r2SCAN + spin-orbit coupling predicts that electrons in the conduction band of B1 sodium fluoride has a Seebeck coefficient α for a doping density of 1e+18/cm³ at 600 K of -511 μV/K, a Seebeck coefficient α for a doping density of 1e+19/cm³ at 600 K of -315 μV/K and a Seebeck coefficient α for a doping density of 1e+20/cm³ at 600 K of -137 μV/K.
r2SCAN meta-GGA gives BiAlCrO6 (space group P42nm) (remark: without LO-TO splitting) a highest-frequency Γ mode without LO–TO splitting of 752 cm-1.